We ran r2SCAN on NbY₂LiO₆ [P2₁/c] and found that its d_NN(Nb–O) is 1.98 Å, its d_NN(Li–O) is 2.11 Å and its d_NN(Y–O) is 2.22 Å. When GaNiS₂ [P-4m2] is calculated with r2SCAN, the d_NN(Ni–S) is 2.23 Å and the d_NN(Ga–S) is 2.30 Å. When Al₃Ga₇Ag [P3m1] is calculated with r2SCAN, the d_NN(Ga–Al) is 2.66 Å and the d_NN(Ag–Al) is 2.73 Å. When BaCm2O4 [Pnma] is calculated with r2SCAN, the closest curium–oxygen separation is 2.31 Å and the d_NN(Ba–O) is 2.75 Å. When Sc₆SbSe₅ [C2/m] is calculated with r2SCAN, the d_NN(Sc–Se) is 2.69 Å and the d_NN(Sc–Sb) is 2.85 Å. When NbAcLiN₃ [C2/c] is calculated with r2SCAN, the d_NN(Nb–N) is 1.98 Å, the d_NN(Li–N) is 2.20 Å and the d_NN(Ac–N) is 2.78 Å. When Cd₂CP₂O₆Cl₂·5H₂O [P-1] is calculated with r2SCAN+rVV10, the d_NN(H–O) is 0.97 Å, the d_NN(P–O) is 1.52 Å, the d_NN(C–Cl) is 1.79 Å and the d_NN(Cd–O) is 2.20 Å. We ran r2SCAN on Al₉Pt₂La [I4₁/amd] and found that its d_NN(Pt–Al) is 2.59 Å and its d_NN(La–Al) is 3.36 Å. When Ca2Ir3AuGa4 [P-4m2] is calculated with r2SCAN, the d_NN(Ir–Ga) is 2.45 Å, the d_NN(Au–Ga) is 2.55 Å and the d_NN(Ca–Ir) is 3.16 Å. When Ba₂AgLiBr₆ [P2₁/c] is calculated with r2SCAN+rVV10, the d_NN(Li–Br) is 2.61 Å, the d_NN(Ag–Br) is 2.75 Å and the d_NN(Ba–Br) is 3.23 Å. We ran r2SCAN on Pt₂RuSc₄ [R-3m] and found that its d_NN(Sc–Pt) is 2.78 Å and its d_NN(Sc–Ru) is 2.78 Å. We ran r2SCAN on Ni₂VMg [P4/mmm] and found that its d_NN(V–Ni) is 2.43 Å and its d_NN(Mg–Ni) is 2.76 Å. We ran r2SCAN on GaPt₅Mn₂ [Pbam] and found that its d_NN(Pt–Ga) is 2.59 Å and its d_NN(Mn–Pt) is 2.69 Å. When Ir₃Pa [Pm-3m] is calculated with r2SCAN, the d_NN(Pa–Ir) is 2.87 Å. We ran r2SCAN+rVV10 on CrCsGeTe₃ [P2₁/m] and found that its d_NN(Ge–Te) is 2.65 Å, its d_NN(Cr–Te) is 2.72 Å and its d_NN(Cs–Ge) is 3.73 Å. When Ga₂MgP₂ [P6₃/mmc] is calculated with r2SCAN, the d_NN(Ga–P) is 2.40 Å and the d_NN(Mg–P) is 2.74 Å.